First-principles data

Compound & Space group & Functional & Remark & Energy relative to the composition-weighted average of Ta4NbW and Ta4NbMo in their P4/mmm forms [meV per atom] \\
\hline
Ta8Nb2MoW & I4/mmm & r²SCAN-L & doubtful: it includes the strain energy of another functional's geometry & 0.664 \\